Calculated properties

solid Bi(C7H14NS2)3 (C7H14NS2 has SMILES CCCCN(CC)C(=S)[S-]), crystal of discrete molecules packed in P-1, 2 f.u. in the primitive cell / rev-vdW-DF2 / lowest optical phonon frequency at q = 0: 28 cm-1